Relaxed structures from a DFT study of the reaction Zr(NEtMe)4 → Zr(NEtMe)3* + NEtMe* (dissociative adsorption) on bare α-Al2O3(0001)

They can include metastable forms, forms that only their symmetry keeps from distorting, and reference structures, such as a clean host or a free molecule. Many lattices were held, and may come from another functional. Learned potentials proposed many of the starting structures, and made any amorphous part.

A slab (56 Al, 12 C, 32 H, 4 N, 84 O and 1 Zr atoms), relaxed in r2SCAN+rVV10 with the first 35 atoms held:
189
Lattice="12.5758 0 0 -6.2879 10.891 0 0 0 27.5" pbc="T T F"
Al 0.001 0 6
Al 8.085 1.556 6
Al 3.594 3.112 6
Al -0.897 4.668 6
Al 7.187 6.224 6
Al 2.696 7.78 6
Al -1.796 9.335 6
O 11.002 0.59 6.137
O 1.299 1.069 6.137
O 3.871 1.453 6.137
O 6.511 2.146 6.137
O 9.383 2.625 6.137
O -0.621 3.009 6.137
O 2.019 3.702 6.137
O 4.892 4.181 6.137
O 7.464 4.565 6.137
O -2.472 5.258 6.137
O 0.401 5.737 6.137
O 2.972 6.121 6.137
O 5.612 6.814 6.137
O -4.091 7.293 6.137
O -1.519 7.677 6.137
O 1.121 8.369 6.137
O 3.994 8.848 6.137
O 6.565 9.233 6.137
O -3.37 9.925 6.137
O -0.498 10.404 6.137
O 2.074 10.788 6.137
Al 5.39 1.038 7.002
Al 0.899 2.594 7.002
Al 8.984 4.149 7.002
Al 4.492 5.705 7.002
Al 0.001 7.261 7.002
Al -4.49 8.817 7.002
Al 3.594 10.373 7.002
Al 2.695 0.521 7.281
Al 10.78 2.075 7.282
Al 6.289 3.631 7.282
Al 1.798 5.186 7.282
Al -2.695 6.741 7.281
Al 5.39 8.298 7.281
Al 0.9 9.854 7.281
O 4.277 0.061 8.288
O 6.788 0.557 8.28
O 9.595 0.93 8.278
O -0.211 1.622 8.277
O 2.301 2.112 8.283
O 5.1 2.489 8.283
O 7.869 3.172 8.283
O 10.379 3.673 8.278
O 0.611 4.047 8.282
O 3.382 4.732 8.273
O 5.889 5.23 8.272
O 8.7 5.604 8.281
O -1.113 6.291 8.279
O 1.403 6.787 8.28
O 4.205 7.153 8.271
O 6.974 7.84 8.279
O -3.087 8.342 8.286
O -0.289 8.714 8.286
O 2.476 9.401 8.282
O 4.997 9.897 8.281
O -4.772 10.268 8.278
Al 0.007 0.005 9.163
Al 8.085 1.55 9.168
Al 3.59 3.118 9.178
Al -0.904 4.67 9.168
Al 7.183 6.217 9.172
Al 2.703 7.78 9.171
Al -1.795 9.336 9.187
Al 5.386 1.04 9.571
Al 0.905 2.599 9.602
Al 8.976 4.153 9.604
Al 4.491 5.704 9.568
Al 0.005 7.262 9.568
Al -4.49 8.814 9.567
Al 3.595 10.366 9.601
O 2.216 3.597 10.445
O 7.452 4.785 10.44
O 3.807 8.73 10.438
O 8.387 0.129 10.49
O 11.182 0.5 10.459
O 1.091 0.975 10.484
O 3.885 1.655 10.488
O 6.678 2.025 10.473
O 9.211 2.514 10.468
O -0.633 3.215 10.458
O 4.708 4.099 10.485
O -2.282 5.124 10.482
O 0.212 5.652 10.472
O 2.99 6.321 10.479
O 5.775 6.697 10.479
O 8.303 7.206 10.479
O -1.494 7.876 10.496
O 1.287 8.257 10.479
O 6.587 9.439 10.465
O -3.209 9.804 10.498
O -0.683 10.324 10.495
Al 10.784 2.079 11.376
Al 2.67 0.541 11.494
Al 6.303 3.636 11.468
Al 1.791 5.168 11.459
Al -2.697 6.708 11.482
Al 5.379 8.31 11.457
Al 0.926 9.866 11.484
Al 12.557 0.017 11.737
Al 8.106 1.571 11.747
Al -0.899 4.639 11.749
Al 7.2 6.206 11.745
Al 2.705 7.799 11.746
Al 3.568 3.112 11.761
Al -1.796 9.335 11.772
O 0.627 4.21 12.546
O 5.14 9.799 12.533
O 6.981 0.467 12.628
Al 5.387 1.043 12.638
O 2.435 2.014 12.605
O 5.108 2.707 12.612
O 7.706 3.095 12.558
O 3.183 4.638 12.629
O 6.077 5.115 12.628
O 8.721 5.761 12.572
O -1.292 6.163 12.631
O 1.582 6.673 12.604
Al -0.001 7.26 12.634
O 4.215 7.378 12.624
O 6.784 7.742 12.606
O -2.91 8.209 12.625
Al -4.489 8.817 12.624
O -0.265 8.931 12.627
O 2.323 9.334 12.581
O -4.796 10.483 12.626
O -2.209 10.862 12.628
O 9.636 1.181 12.729
O -0.454 1.538 12.69
O -2.008 3.514 12.706
Al 4.494 5.709 12.65
Al 0.907 2.613 13.11
Al 8.947 4.146 13.103
Al 3.612 10.34 13.091
H 8.061 0.161 14.646
Zr 10.741 2.066 14.62
H 1.38 5.294 14.552
H 0.402 0.396 14.846
H -2.333 5.623 14.778
H 7.73 6.185 14.753
H 5.497 9.425 14.776
N 0.476 2.523 14.949
N 3.821 10.688 14.927
N 9.172 3.818 14.955
H 2.066 8.549 14.994
H 1.975 1.035 15.26
H 7.782 2.263 15.263
C 0.898 1.185 15.419
H 7.097 3.86 15.449
H -0.158 5.175 15.401
C 2.41 10.649 15.446
C 0.915 4.975 15.484
C 9.531 5.177 15.484
C 4.773 9.727 15.537
H 2.283 3.333 15.633
C 7.996 3.264 15.644
C 8.346 6.125 15.652
C 1.206 3.514 15.783
C 1.873 9.267 15.797
H -3.837 7.126 15.854
H 4.258 8.818 15.855
H 0.789 9.342 15.92
H 8.572 0.421 16.306
H 1.306 5.59 16.301
H 5.317 10.131 16.393
H 0.662 1.058 16.483
H -2.546 5.101 16.451
H 7.714 5.84 16.498
H -1.087 3.854 16.633
N 10.671 1.906 16.721
H 8.164 3.2 16.725
H 2.29 8.881 16.732
H 1.012 3.29 16.837
C -1.487 3.143 17.356
H 3.861 10.869 17.372
C 10.416 0.942 17.788
H 10.268 3.649 17.882
H -0.694 2.958 18.099
H 8.371 1.515 18.279
H 11.354 0.783 18.354
C 9.324 1.334 18.785
H 9.577 2.225 19.362
H 9.176 0.516 19.496

A slab (56 Al, 12 C, 32 H, 4 N, 84 O and 1 Zr atoms), relaxed in r2SCAN+rVV10 with the first 35 atoms held:
189
Lattice="12.5758 0 0 -6.2879 10.891 0 0 0 27.5" pbc="T T F"
Al 0.001 0 6
Al 8.085 1.556 6
Al 3.594 3.112 6
Al -0.897 4.668 6
Al 7.187 6.224 6
Al 2.696 7.78 6
Al -1.796 9.335 6
O 11.002 0.59 6.137
O 1.299 1.069 6.137
O 3.871 1.453 6.137
O 6.511 2.146 6.137
O 9.383 2.625 6.137
O -0.621 3.009 6.137
O 2.019 3.702 6.137
O 4.892 4.181 6.137
O 7.464 4.565 6.137
O -2.472 5.258 6.137
O 0.401 5.737 6.137
O 2.972 6.121 6.137
O 5.612 6.814 6.137
O -4.091 7.293 6.137
O -1.519 7.677 6.137
O 1.121 8.369 6.137
O 3.994 8.848 6.137
O 6.565 9.233 6.137
O -3.37 9.925 6.137
O -0.498 10.404 6.137
O 2.074 10.788 6.137
Al 5.39 1.038 7.002
Al 0.899 2.594 7.002
Al 8.984 4.149 7.002
Al 4.492 5.705 7.002
Al 0.001 7.261 7.002
Al -4.49 8.817 7.002
Al 3.594 10.373 7.002
Al 2.698 0.521 7.279
Al 10.779 2.078 7.282
Al 6.29 3.632 7.281
Al 1.797 5.185 7.286
Al -2.694 6.742 7.283
Al 5.389 8.297 7.277
Al 0.899 9.853 7.279
O 4.28 0.062 8.283
O 6.791 0.557 8.275
O 9.598 0.927 8.274
O -0.215 1.626 8.285
O 2.298 2.114 8.279
O 5.104 2.49 8.276
O 7.872 3.173 8.279
O 10.385 3.678 8.288
O 0.602 4.044 8.301
O 3.379 4.731 8.273
O 5.888 5.233 8.268
O 8.705 5.606 8.283
O -1.117 6.291 8.289
O 1.399 6.781 8.283
O 4.203 7.152 8.272
O 6.974 7.845 8.275
O -3.084 8.345 8.283
O -0.286 8.713 8.285
O 2.477 9.394 8.282
O 4.998 9.889 8.272
O -4.77 10.268 8.276
Al -6.277 10.886 9.15
Al 8.086 1.55 9.159
Al 3.591 3.117 9.168
Al -0.908 4.681 9.201
Al 7.182 6.224 9.165
Al 2.701 7.769 9.176
Al -1.79 9.338 9.181
Al 5.397 1.044 9.57
Al 0.903 2.601 9.606
Al 8.973 4.164 9.612
Al 4.493 5.708 9.574
Al 0.004 7.258 9.577
Al -4.484 8.817 9.569
Al 3.587 10.343 9.587
O 11.198 0.46 10.424
O 9.223 2.518 10.449
O 7.449 4.795 10.428
O 3.811 8.729 10.447
O 8.393 0.13 10.475
O 1.098 0.974 10.476
O 3.892 1.661 10.464
O 6.695 2.032 10.463
O -0.663 3.214 10.51
O 2.205 3.597 10.453
O 4.712 4.096 10.472
O -2.287 5.11 10.523
O 0.2 5.648 10.492
O 2.986 6.32 10.481
O 5.776 6.712 10.472
O 8.305 7.217 10.463
O -1.495 7.88 10.496
O 1.293 8.255 10.48
O 6.587 9.444 10.469
O -3.197 9.815 10.486
O -0.671 10.325 10.486
Al 10.775 1.998 11.268
Al 2.697 0.539 11.47
Al 6.325 3.644 11.46
Al 1.773 5.166 11.469
Al -2.701 6.724 11.491
Al 5.374 8.322 11.472
Al 0.938 9.873 11.474
Al 0 0.004 11.724
Al 8.122 1.593 11.74
Al 3.603 3.118 11.736
Al 7.194 6.233 11.728
Al -0.963 4.629 11.839
Al 2.705 7.791 11.753
Al -1.781 9.343 11.765
O 7.74 3.111 12.544
O 8.709 5.816 12.55
O 7.013 0.476 12.628
O 9.692 1.179 12.627
O -0.424 1.591 12.616
O 2.492 2.006 12.579
O 5.133 2.709 12.599
O 0.599 4.205 12.588
O 3.19 4.633 12.619
O 6.082 5.124 12.607
O 1.583 6.666 12.615
O 4.218 7.377 12.631
O 6.778 7.767 12.598
O -2.903 8.237 12.624
O -0.251 8.936 12.62
O 2.33 9.332 12.581
O 5.143 9.83 12.58
O -4.781 10.496 12.624
O -2.183 10.872 12.619
Al 5.417 1.048 12.679
Al 4.498 5.709 12.689
O -1.301 6.186 12.656
Al 0.004 7.263 12.655
Al -4.485 8.825 12.667
O 10.453 3.62 13.034
Al 0.989 2.609 13.089
Al 3.59 10.356 13.12
Al 8.736 4.289 13.333
Zr 10.91 2.102 14.421
H 1.179 9.635 14.642
H 0.109 0.29 14.688
H 2.095 4.758 14.674
H 8.265 1.117 14.903
N 0.572 2.365 14.905
H 6.925 2.785 14.905
N 3.725 10.849 14.947
H 7.263 6.402 14.959
N 8.145 4.481 15.054
H 1.726 0.6 15.236
H -3.576 6.378 15.239
H 5.316 9.489 15.24
C 0.694 0.961 15.333
H 6.044 4.252 15.3
H 0.506 5.156 15.303
H -1.525 4.442 15.377
C 8.686 0.318 15.528
C 6.995 3.712 15.479
C 1.444 4.654 15.544
C 8.066 5.868 15.51
C 1.373 10.084 15.617
C 4.396 9.801 15.739
H 3.766 8.908 15.82
C 1.247 3.198 15.924
H 0.432 10.502 15.989
H 2.238 2.752 16.098
H 1.681 9.309 16.323
H 0.361 0.844 16.372
N 10.622 2.614 16.376
C -1.756 4.057 16.386
H 1.906 5.177 16.387
H 8.834 0.748 16.522
H 7.024 3.448 16.548
H 9.908 4.58 16.674
H 4.639 10.133 16.756
H 0.701 3.104 16.871
H -0.922 4.35 17.039
C 7.792 6.068 17
H 7.8 7.137 17.234
H 6.811 5.678 17.283
H 10.563 0.976 17.647
H 8.536 5.581 17.637
C 10.591 2.066 17.716
H 8.465 2.355 18.051
H -1.049 2.32 18.245
C 9.413 2.548 18.56
H 9.474 3.621 18.756
H 9.405 2.032 19.524

A slab (56 Al, 12 C, 32 H, 4 N, 84 O and 1 Zr atoms), relaxed in r2SCAN+rVV10 with the first 35 atoms held:
189
Lattice="12.5758 0 0 -6.2879 10.891 0 0 0 27.5" pbc="T T F"
Al 0.001 0 6
Al 8.085 1.556 6
Al 3.594 3.112 6
Al -0.897 4.668 6
Al 7.187 6.224 6
Al 2.696 7.78 6
Al -1.796 9.335 6
O 11.002 0.59 6.137
O 1.299 1.069 6.137
O 3.871 1.453 6.137
O 6.511 2.146 6.137
O 9.383 2.625 6.137
O -0.621 3.009 6.137
O 2.019 3.702 6.137
O 4.892 4.181 6.137
O 7.464 4.565 6.137
O -2.472 5.258 6.137
O 0.401 5.737 6.137
O 2.972 6.121 6.137
O 5.612 6.814 6.137
O -4.091 7.293 6.137
O -1.519 7.677 6.137
O 1.121 8.369 6.137
O 3.994 8.848 6.137
O 6.565 9.233 6.137
O -3.37 9.925 6.137
O -0.498 10.404 6.137
O 2.074 10.789 6.137
Al 5.391 1.038 7.002
Al 0.899 2.594 7.002
Al 8.984 4.149 7.002
Al 4.492 5.705 7.002
Al 0.001 7.261 7.002
Al -4.491 8.817 7.002
Al 3.594 10.373 7.002
Al 2.695 0.52 7.281
Al 10.78 2.075 7.282
Al 6.289 3.631 7.281
Al 1.798 5.186 7.282
Al -2.695 6.741 7.282
Al 5.39 8.298 7.281
Al 0.901 9.854 7.282
O 4.277 0.059 8.286
O 6.788 0.558 8.28
O 9.595 0.93 8.278
O -0.211 1.621 8.277
O 2.3 2.111 8.28
O 5.1 2.489 8.28
O 7.869 3.172 8.282
O 10.38 3.674 8.278
O 0.61 4.047 8.281
O 3.382 4.733 8.271
O 5.889 5.23 8.271
O 8.7 5.604 8.282
O -1.114 6.291 8.279
O 1.403 6.787 8.282
O 4.205 7.153 8.271
O 6.974 7.839 8.281
O -3.087 8.341 8.287
O -0.288 8.714 8.287
O 2.476 9.401 8.282
O 4.997 9.896 8.281
O -4.772 10.267 8.278
Al 0.007 0.004 9.165
Al 8.086 1.551 9.167
Al 3.589 3.118 9.173
Al -0.903 4.671 9.167
Al 7.184 6.216 9.174
Al 2.704 7.781 9.175
Al -1.795 9.335 9.188
Al 5.388 1.039 9.568
Al 0.904 2.597 9.601
Al 8.978 4.154 9.602
Al 4.491 5.705 9.564
Al 0.004 7.263 9.57
Al -4.49 8.811 9.569
Al 3.595 10.366 9.602
O 2.215 3.598 10.438
O 7.456 4.785 10.441
O 3.805 8.731 10.439
O 8.386 0.129 10.489
O 11.183 0.499 10.46
O 1.089 0.972 10.483
O 3.886 1.654 10.481
O 6.678 2.026 10.471
O 9.21 2.516 10.464
O -0.633 3.213 10.459
O 4.708 4.099 10.479
O -2.284 5.125 10.487
O 0.211 5.653 10.471
O 2.994 6.318 10.483
O 5.775 6.698 10.478
O 8.304 7.203 10.485
O -1.494 7.876 10.499
O 1.288 8.257 10.486
O 6.588 9.438 10.468
O -3.208 9.803 10.496
O -0.682 10.325 10.497
Al 10.781 2.077 11.375
Al 2.67 0.535 11.485
Al 6.304 3.635 11.46
Al 1.789 5.167 11.464
Al -2.698 6.708 11.494
Al 5.379 8.31 11.458
Al 0.93 9.868 11.491
Al 12.557 0.013 11.741
Al 8.107 1.573 11.745
Al 3.569 3.109 11.749
Al -0.899 4.642 11.747
Al 7.202 6.207 11.752
Al 2.703 7.804 11.755
Al -1.795 9.335 11.773
O 0.624 4.21 12.541
O 5.139 9.794 12.537
O 6.985 0.47 12.63
Al 5.39 1.042 12.633
O 2.43 2.011 12.58
O 5.106 2.705 12.608
O 7.702 3.097 12.559
O 3.181 4.628 12.624
O 6.067 5.112 12.608
Al 4.483 5.706 12.612
O 8.715 5.762 12.597
O -1.29 6.164 12.636
O 1.584 6.67 12.61
Al 0.002 7.261 12.634
O 4.216 7.375 12.617
O 6.783 7.742 12.609
O -2.912 8.212 12.628
Al -4.492 8.817 12.641
O -0.264 8.931 12.627
O 2.329 9.338 12.597
O -4.795 10.485 12.634
O -2.21 10.864 12.625
O 9.639 1.189 12.711
O -0.449 1.528 12.704
O -2.004 3.517 12.704
Al 0.91 2.609 13.095
Al 8.948 4.14 13.108
Al 3.618 10.356 13.094
Zr 10.779 2.09 14.618
H 8.052 0.137 14.651
H 6.492 4.394 14.711
H 3.106 1.688 14.787
H 5.665 9.773 14.825
N 0.484 2.676 14.932
N 3.851 10.768 14.922
N 9.196 3.787 14.957
H 1.927 4.254 15.042
H 3.865 8.02 15.039
H 0.858 0.626 15.145
H 0.26 4.778 15.121
H -2.01 5.411 15.074
H 7.758 2.301 15.216
H 8.89 5.89 15.194
C 0.942 3.99 15.447
C 2.453 10.691 15.435
C 9.601 5.113 15.496
H 2.176 9.655 15.65
C 4.862 9.875 15.562
C 1.124 1.554 15.671
C 8.038 3.242 15.701
C 6.809 4.142 15.726
C 2.645 1.626 15.775
C 4.358 8.48 15.901
H 5.987 3.611 16.215
H 5.212 7.851 16.166
H 8.558 0.404 16.325
H 3.007 0.718 16.266
H 6.989 5.063 16.286
H 2.967 2.48 16.375
H 5.301 10.34 16.448
H 1.004 3.992 16.538
H -1.178 3.96 16.585
H -2.915 5.105 16.586
H 0.685 1.492 16.673
N 10.784 1.939 16.728
H 8.359 3.003 16.725
H 3.668 8.478 16.75
C -1.375 3.193 17.33
H 10.032 0.105 17.427
C 10.383 1.053 17.818
H -0.453 3.091 17.919
H 10.426 3.589 18.008
H 9.522 1.505 18.347
H 12.359 0.326 18.391
C 11.464 0.746 18.858
H -0.814 1.625 19.433
H 11.078 0.009 19.567

A slab (56 Al, 12 C, 32 H, 4 N, 84 O and 1 Zr atoms), relaxed in r2SCAN+rVV10 with the first 35 atoms held:
189
Lattice="12.5758 0 0 -6.2879 10.891 0 0 0 27.5" pbc="T T F"
Al 0.001 0 6
Al 8.085 1.556 6
Al 3.594 3.112 6
Al -0.897 4.668 6
Al 7.187 6.224 6
Al 2.696 7.78 6
Al -1.796 9.335 6
O 11.002 0.59 6.137
O 1.299 1.069 6.137
O 3.871 1.453 6.137
O 6.511 2.146 6.137
O 9.383 2.625 6.137
O -0.621 3.009 6.137
O 2.019 3.702 6.137
O 4.892 4.181 6.137
O 7.464 4.565 6.137
O -2.472 5.258 6.137
O 0.401 5.737 6.137
O 2.972 6.121 6.137
O 5.612 6.814 6.137
O -4.091 7.293 6.137
O -1.519 7.677 6.137
O 1.121 8.369 6.137
O 3.994 8.848 6.137
O 6.565 9.233 6.137
O -3.37 9.925 6.137
O -0.498 10.404 6.137
O 2.074 10.789 6.137
Al 5.391 1.038 7.002
Al 0.899 2.594 7.002
Al 8.984 4.149 7.002
Al 4.492 5.705 7.002
Al 0.001 7.261 7.002
Al -4.491 8.817 7.002
Al 3.594 10.373 7.002
Al 2.695 0.52 7.281
Al 10.78 2.075 7.283
Al 6.289 3.631 7.281
Al 1.798 5.186 7.281
Al -2.696 6.741 7.282
Al 5.39 8.298 7.282
Al 0.901 9.854 7.281
O 4.278 0.06 8.286
O 6.789 0.557 8.28
O 9.596 0.93 8.28
O -0.211 1.62 8.278
O 2.3 2.11 8.28
O 5.101 2.488 8.281
O 7.87 3.172 8.282
O 10.379 3.674 8.277
O 0.61 4.046 8.28
O 3.383 4.733 8.27
O 5.89 5.229 8.272
O 8.7 5.603 8.282
O -1.115 6.292 8.276
O 1.403 6.788 8.279
O 4.205 7.153 8.271
O 6.974 7.839 8.282
O -3.087 8.34 8.287
O -0.29 8.715 8.287
O 2.476 9.402 8.282
O 4.997 9.897 8.283
O -4.772 10.267 8.279
Al 0.009 0.003 9.167
Al 8.086 1.55 9.167
Al 3.589 3.117 9.172
Al -0.903 4.672 9.163
Al 7.184 6.216 9.176
Al 2.703 7.782 9.173
Al -1.797 9.336 9.187
Al 5.388 1.039 9.569
Al 0.904 2.596 9.601
Al 8.977 4.153 9.603
Al 4.493 5.704 9.564
Al 0.002 7.265 9.566
Al -4.49 8.81 9.573
Al 3.597 10.366 9.603
O 2.218 3.596 10.433
O 7.456 4.784 10.444
O 3.806 8.731 10.439
O 8.388 0.13 10.49
O 11.184 0.5 10.468
O 1.089 0.973 10.488
O 3.887 1.652 10.484
O 6.679 2.027 10.471
O 9.211 2.516 10.468
O -0.637 3.21 10.455
O 4.709 4.099 10.48
O -2.286 5.124 10.487
O 0.209 5.656 10.46
O 2.994 6.319 10.479
O 5.775 6.697 10.479
O 8.304 7.2 10.486
O -1.496 7.875 10.5
O 1.287 8.256 10.48
O 6.585 9.439 10.468
O -3.206 9.804 10.494
O -0.682 10.324 10.494
Al 10.783 2.079 11.378
Al 1.79 5.169 11.449
Al 2.671 0.534 11.49
Al 6.304 3.634 11.462
Al -2.7 6.706 11.496
Al 5.38 8.31 11.46
Al 0.927 9.867 11.486
Al 12.559 0.012 11.746
Al 8.108 1.573 11.746
Al 3.569 3.108 11.749
Al -0.902 4.643 11.738
Al 7.203 6.203 11.755
Al 2.702 7.801 11.751
Al -1.797 9.333 11.772
O 0.628 4.212 12.504
O 5.138 9.795 12.545
O 6.983 0.47 12.624
Al 5.386 1.04 12.634
O 2.432 2.01 12.589
O 5.106 2.705 12.611
O 7.706 3.096 12.563
O 3.179 4.628 12.622
O 6.066 5.111 12.612
Al 4.483 5.705 12.619
O 8.716 5.756 12.602
O -1.29 6.161 12.636
O 1.582 6.668 12.603
Al 0.002 7.26 12.626
O 4.215 7.375 12.62
O 6.783 7.739 12.61
O -2.912 8.209 12.631
O -0.266 8.93 12.625
O 2.323 9.334 12.587
O -4.792 10.479 12.632
O -2.21 10.86 12.627
O 9.646 1.188 12.716
O -0.437 1.525 12.727
O -1.997 3.514 12.709
Al -4.492 8.812 12.664
Al 0.916 2.628 13.096
Al 8.953 4.135 13.118
Al 3.609 10.351 13.085
Zr 10.797 2.065 14.618
H 7.992 0.328 14.68
H 6.486 4.318 14.72
H 6.389 9.96 14.683
H 3.236 2.451 14.871
N 0.476 2.821 14.919
H 1.661 4.606 14.893
H -0.064 4.873 14.941
H 4.263 8.625 14.889
N 3.756 10.686 14.932
N 9.201 3.768 14.969
H -2.077 5.45 15.108
H 1.265 0.906 15.224
H 7.796 2.248 15.208
H 8.802 5.848 15.246
C 0.729 4.227 15.325
H 1.957 9.625 15.338
C 2.335 10.654 15.372
C 9.551 5.101 15.528
C 4.465 9.506 15.521
C 5.958 9.689 15.649
C 1.309 1.882 15.718
C 8.053 3.188 15.703
C 6.8 4.054 15.733
C 2.777 2.283 15.849
H 6.421 8.753 15.977
H 5.987 3.49 16.202
H 3.318 1.469 16.341
H 6.947 4.968 16.314
H 8.489 0.153 16.386
H 0.78 4.324 16.412
H 6.197 10.467 16.375
H 2.906 3.182 16.457
H 4.032 9.272 16.502
H 9.617 5.077 16.618
H 0.868 1.758 16.715
N 10.857 1.926 16.709
H 8.374 2.945 16.726
H -1.237 3.985 16.659
H 10.246 0.021 17.283
C -1.372 3.174 17.367
C 10.486 0.969 17.743
H -0.44 3.1 17.945
H 10.411 3.481 18.071
H 9.566 1.321 18.248
H -0.071 0.447 18.391
C 11.539 0.718 18.826
H -0.886 1.581 19.478
H 4.923 10.777 19.456

A slab (56 Al, 12 C, 32 H, 4 N, 84 O and 1 Zr atoms), relaxed in r2SCAN+rVV10 with the first 35 atoms held:
189
Lattice="12.5758 0 0 -6.2879 10.891 0 0 0 27.5" pbc="T T F"
Al 0.001 0 6
Al 8.085 1.556 6
Al 3.594 3.112 6
Al -0.897 4.668 6
Al 7.187 6.224 6
Al 2.696 7.78 6
Al -1.796 9.335 6
O 11.002 0.59 6.137
O 1.299 1.069 6.137
O 3.871 1.453 6.137
O 6.511 2.146 6.137
O 9.383 2.625 6.137
O -0.621 3.009 6.137
O 2.019 3.702 6.137
O 4.892 4.181 6.137
O 7.464 4.565 6.137
O -2.472 5.258 6.137
O 0.401 5.737 6.137
O 2.972 6.121 6.137
O 5.612 6.814 6.137
O -4.091 7.293 6.137
O -1.519 7.677 6.137
O 1.121 8.369 6.137
O 3.994 8.848 6.137
O 6.565 9.233 6.137
O -3.37 9.925 6.137
O -0.498 10.404 6.137
O 2.074 10.789 6.137
Al 5.391 1.038 7.002
Al 0.899 2.594 7.002
Al 8.984 4.149 7.002
Al 4.492 5.705 7.002
Al 0.001 7.261 7.002
Al -4.491 8.817 7.002
Al 3.594 10.373 7.002
Al 2.695 0.521 7.281
Al 10.781 2.075 7.282
Al 6.289 3.631 7.281
Al 1.798 5.186 7.282
Al -2.695 6.741 7.282
Al 5.39 8.298 7.281
Al 0.901 9.854 7.281
O 4.276 0.06 8.287
O 6.787 0.557 8.277
O 9.596 0.929 8.275
O -0.211 1.622 8.277
O 2.301 2.112 8.282
O 5.099 2.488 8.28
O 7.869 3.173 8.279
O 10.382 3.674 8.278
O 0.611 4.047 8.282
O 3.382 4.733 8.272
O 5.89 5.23 8.272
O 8.701 5.604 8.283
O -1.113 6.29 8.281
O 1.403 6.786 8.282
O 4.206 7.153 8.272
O 6.974 7.839 8.283
O -3.088 8.341 8.287
O -0.289 8.714 8.286
O 2.477 9.4 8.281
O 4.998 9.895 8.28
O -4.774 10.266 8.279
Al 0.006 0.005 9.167
Al 8.087 1.551 9.162
Al 3.59 3.12 9.175
Al -0.902 4.669 9.169
Al 7.183 6.216 9.176
Al 2.704 7.78 9.175
Al -1.796 9.334 9.187
Al 5.386 1.04 9.566
Al 0.907 2.597 9.602
Al 8.978 4.154 9.601
Al 4.492 5.707 9.565
Al 0.005 7.261 9.57
Al -4.492 8.813 9.568
Al 3.595 10.365 9.599
O 2.213 3.599 10.443
O 7.458 4.788 10.441
O 3.807 8.733 10.443
O 8.383 0.126 10.479
O 11.184 0.494 10.457
O 1.09 0.972 10.482
O 3.886 1.654 10.486
O 6.677 2.027 10.465
O 9.213 2.516 10.455
O -0.627 3.215 10.465
O 4.711 4.098 10.477
O -2.283 5.121 10.491
O 0.215 5.649 10.475
O 2.993 6.323 10.48
O 5.773 6.696 10.485
O 8.304 7.206 10.487
O -1.494 7.876 10.496
O 1.287 8.256 10.483
O 6.586 9.437 10.474
O -3.21 9.803 10.497
O -0.685 10.325 10.495
Al 10.781 2.072 11.375
Al 2.667 0.54 11.491
Al 6.305 3.637 11.459
Al 1.793 5.17 11.467
Al -2.694 6.709 11.492
Al 5.377 8.314 11.47
Al 0.927 9.867 11.484
Al 12.554 0.014 11.744
Al 8.104 1.57 11.734
Al 3.571 3.11 11.753
Al -0.891 4.639 11.75
Al 7.205 6.206 11.756
Al 2.705 7.802 11.754
Al -1.796 9.336 11.773
O 7.712 3.101 12.539
O 6.983 0.469 12.619
Al 5.389 1.04 12.622
O 2.429 2.021 12.593
O 5.111 2.705 12.608
O 0.628 4.224 12.576
O 3.194 4.64 12.608
O 6.079 5.109 12.622
Al 4.501 5.713 12.619
O 8.722 5.766 12.599
O -1.286 6.166 12.628
O 1.587 6.672 12.61
Al 0.006 7.262 12.64
O 4.217 7.379 12.625
O 6.783 7.742 12.611
O -2.91 8.212 12.626
Al -4.49 8.816 12.619
O -0.265 8.932 12.626
O 2.323 9.335 12.59
O 5.137 9.802 12.561
O -4.794 10.483 12.625
O -2.213 10.864 12.627
O 9.634 1.187 12.683
O -0.451 1.531 12.69
O -1.993 3.506 12.711
Al 0.901 2.615 13.108
Al 8.96 4.14 13.088
Al 3.601 10.366 13.08
Zr 10.767 2.064 14.641
H 2.573 4.29 14.74
H -1.879 5.223 14.676
H 7.313 2.89 14.827
N 9.201 3.752 14.923
H 1.715 10.083 14.872
N 3.732 10.746 14.933
H 0.817 0.374 14.993
H 8.202 0.912 14.998
H 2.28 1.323 14.97
N 0.469 2.479 14.952
H 6.958 5.353 15.111
H 5.405 9.474 15.125
H 3.857 8.653 15.264
C 1.266 1.293 15.383
H 0.176 4.491 15.417
C -2.644 4.953 15.414
C 2.309 10.855 15.385
H -3.307 5.82 15.475
C 4.397 9.573 15.534
C 7.89 3.448 15.573
C 0.781 3.657 15.788
C 2.246 4.07 15.76
C 7.079 4.675 15.962
H 2.895 3.296 16.179
H 6.081 4.352 16.273
H 8.017 2.792 16.438
H -2.155 4.814 16.377
H 2.38 4.976 16.36
H 1.33 1.235 16.47
H 11.91 0.463 16.631
H 4.451 9.624 16.624
N 10.697 2.197 16.756
H 0.462 3.454 16.817
H 7.525 5.228 16.794
C 2.049 10.765 16.877
H 7.266 0.02 17.051
H 2.31 9.783 17.278
H 8.878 0.638 17.432
C 11.511 1.159 17.367
H 9.34 3.645 17.456
C 10.086 2.958 17.842
H -0.205 1.562 17.919
H 10.92 0.562 18.083
H -0.995 4.521 18.154
H 9.538 2.259 18.501
C -1.53 3.758 18.726
H -0.789 3.126 19.22
H -2.101 4.264 19.51
